Calculated properties

Q: What does r2SCAN+rVV10 give for Fe3Sb2 (C2/m) (remark: the magnetic order is undecided)?
A: The magnetization M is 0.00 μ_B/atom.

Q: What does r²SCAN give for SrMoFe (Cmcm)?
A: The magnetization M is 0.00 μ_B/atom.

Q: What does r²SCAN give for InMoN2 (P-31m)?
A: The magnetization M is 0.00 μ_B/atom.

Q: What does r2SCAN+U+rVV10 give for MoSeF7 (P21)?
A: The magnetization M is 0.00 μ_B/atom.

Task: estimate the r2SCAN+rVV10 result for Zr2GeO6 (C2/c).
Answer: magnetization M 0.00 μ_B/atom

Q: What does r²SCAN give for Co2Be2Al (P4/mmm)?
A: The magnetization M is 0.00 μ_B/atom.

Task: estimate the r²SCAN result for HfRu5Cu2 (Pma2) (remark: the magnetic order is undecided).
Answer: magnetization M 0.01 μ_B/atom

Task: estimate the PBEsol result for Co3SiC (Cmcm) (remark: the magnetic order is undecided).
Answer: magnetization M 0.03 μ_B/atom

Task: estimate the r²SCAN result for Sc2B (P6_3/mmc) (remark: the magnetic order is undecided).
Answer: magnetization M 0.16 μ_B/atom

Task: estimate the r²SCAN result for Mg2ZnP2 (P3m1).
Answer: magnetization M 0.00 μ_B/atom

Q: What does r²SCAN give for LuGa3O6 (Pna2_1)?
A: The magnetization M is 0.00 μ_B/atom.

Task: estimate the r²SCAN result for Y2ScH6 (I4/mmm).
Answer: magnetization M 0.00 μ_B/atom